{"compound": "CsHgNO3Cl2", "space_group": "P6_3/mmc", "system": "+1% biaxial strain in the (10-10) plane, other dimensions held", "method": "PBEsol", "energy relative to the unstrained structure [meV/atom]": 0.021, "average in-plane normal stress (+ tensile, − compressive) [GPa]": 0.279}
{"compound": "TiMo2AlC2", "space_group": "P6_3/mmc", "method": "HISS", "calculated energy band gap [eV]": 0.00}
{"compound": "VFeAs2", "space_group": "Pmc2_1", "system": "spins parallel", "method": "PBEsol", "DOS near EF (about ±0.4 eV) [states/eV per atom]": 0.865, "DOS spin polarization near EF [%]": -14.75, "maximum site-projected spin moment [Bohr magnetons]": 1.153}
{"compound": "Y3TaCo8", "space_group": "R3m", "method": "SevenNet-l3i5 (machine-learned potential)", "shear modulus (VRH average) [GPa]": 19.55, "polycrystalline Young's modulus (Hill) [GPa]": 55.53, "stiffness matrix element C11 [GPa]": 170.4, "stiffness matrix element C12 [GPa]": 133.8, "stiffness matrix element C13 [GPa]": 97.80, "stiffness matrix element C33 [GPa]": 112.7}
{"compound": "MgSn2I6", "space_group": "C2/m", "method": "HSE06", "calculated energy band gap [eV]": 2.70}
{"compound": "wurtzite ZnSe", "space_group": "P63mc", "system": "+1.5% uniaxial strain along [11-20]", "method": "PBEsol", "effective mass of electrons [m_0]": 0.10, "observed": "unstrained ZnSe (phase not stated): electron mass 0.16 m_e (4.2 K, photoluminescence)"}
{"compound": "A15 Nb3Si", "space_group": "Pm-3n", "system": "+2.4% biaxial strain in the (111) plane", "method": "LDA", "DOS near EF (about ±0.2 eV) [states/eV per atom]": 1.278, "energy relative to the unstrained structure [meV/atom]": 15.70, "average in-plane normal stress (+ tensile, − compressive) [GPa]": 6.259}
{"compound": "CuTaVO6", "space_group": "P-1", "system": "P-1 order with 33% unlike pairs", "method": "r²SCAN", "remark": "not the ground state", "maximum site-projected spin moment [Bohr magnetons]": 0.663, "configurational energy (P1 ordering taken as zero) [meV/atom]": -11.07}
{"compound": "W2MoReSe8", "space_group": "Imm2", "system": "+2% biaxial strain in the (010) plane", "method": "optB88-vdW", "DOS near EF (about ±0.4 eV) [states/eV per atom]": 0.275}
{"compound": "Be2HgZn2Se5", "space_group": "R3m", "method": "AK13", "hole effective mass (harmonic mean over directions) [m_0]": 0.696}
{"compound": "Fe8Pt6CoPd", "space_group": "P-1", "system": "at 5 GPa", "method": "CHGNet 0.3.0 (machine-learned potential)", "V/N [Å^3/atom]": 13.0}
{"compound": "GaBr2I", "space_group": "C2/m", "system": "at 6 GPa", "method": "rev-vdW-DF2", "V/N [Å^3/atom]": 27.9}
{"compound": "Y3HfO", "space_group": "Pm-3m", "method": "HSE06", "V/N [Å^3/atom]": 22.5}
{"compound": "CH4N2O", "space_group": "P-421m", "system": "at 3 GPa", "method": "vdW-DF3-opt1", "effective mass of electrons [m_0]": 0.77}
{"compound": "NbAg4", "space_group": "C2/m", "method": "HSE06", "calculated energy band gap [eV]": 0.00}
{"compound": "Pt5Ti2Al7", "space_group": "Cmmm", "method": "EAM (force field)", "remark": "doubtful: it relaxed to a cell whose proportions differ from the given one's by over 8%", "min. optical phonon freq. at Γ (imag. as negative) [cm-1]": 45.86}
{"compound": "Mo4NiGaS8", "space_group": "F-43m", "method": "vdW-DF", "calculated energy band gap [eV]": 0.00}
{"compound": "Al2S2Se", "space_group": "I4_1md", "method": "HSE06", "remark": "doubtful: it includes the strain energy of another functional's geometry", "formation energy per atom [eV atom⁻¹]": -1.13}
{"compound": "C2H8IN", "space_group": "C2/m", "system": "at 1.5 GPa", "method": "r2SCAN+D3(BJ)", "min. optical phonon freq. at Γ (imag. as negative) [cm-1]": 36.32}
{"compound": "Ga7P6Sb", "space_group": "R3m", "method": "HSE06", "calculated energy band gap [eV]": 0.68}
{"compound": "Mn5Pt", "space_group": "Cmmm", "method": "r²SCAN", "formation energy per atom [eV atom⁻¹]": -0.30}
{"compound": "YUO4", "space_group": "P4/mmm", "method": "MGGAC", "remark": "doubtful", "DOS near EF (about ±0.2 eV) [states/eV per atom]": 0.142, "DOS spin polarization near EF [%]": 100}
{"compound": "chalcopyrite zinc silicon arsenide", "method": "N12", "effective mass of electrons [m_0]": 0.07}
{"compound": "CrGaF6", "space_group": "R-3", "system": "on the lattice of CrAlF6", "method": "HSE06", "calculated energy band gap [eV]": 5.37}
{"compound": "NbMoRuIr5", "space_group": "Pmm2", "method": "r²SCAN", "DOS near EF (about ±0.2 eV) [states/eV per atom]": 0.458}
{"compound": "LaGa2", "space_group": "P6/mmm", "system": "-3.6% biaxial strain in the (11-20) plane", "method": "r²SCAN", "min. optical phonon freq. at Γ (imag. as negative) [cm-1]": 80.93}
{"compound": "Sn2N2Se", "space_group": "P6_3/mmc", "method": "r²SCAN", "density ρ [g/cm³]": 7.198, "average distance from each atom to its closest neighbor [Å]": 2.312, "unit-cell edge length a [Å]": 3.617, "unit-cell parameter c [Å]": 14.02, "average Sn-site bond length (4 nearest neighbors) [Å]": 2.193}
{"compound": "Li2CdSiSe3Te", "space_group": "Cm", "system": "at 0.5 GPa", "method": "PBEsol", "shear modulus (VRH average) [GPa]": 13.47, "polycrystalline Young's modulus (Hill) [GPa]": 36.10, "ν (Hill average)": 0.340, "vL (polycrystal) [km/s]": 3.560, "transverse sound velocity vt of the polycrystalline aggregate [km/s]": 1.752}
{"compound": "delafossite copper scandium oxide", "space_group": "R-3m", "method": "HSE06", "remark": "doubtful", "hole effective mass (harmonic mean over directions) [m_0]": 3.449}
{"compound": "RbCrI3", "space_group": "C2/m", "system": "spins ferromagnetic", "method": "PBEsol", "maximum site-projected spin moment [Bohr magnetons]": 3.615}
{"compound": "Al6BSb7", "space_group": "R3m", "method": "r²SCAN", "DOS near EF (about ±0.4 eV) [states/eV per atom]": 0.057}
{"compound": "Al3BAs3Sb", "space_group": "Amm2", "system": "-2% uniaxial strain along [001]", "method": "r²SCAN", "energy relative to the unstrained structure [meV/atom]": 2.609, "stress along the uniaxial loading direction (positive for tension) [GPa]": -1.868}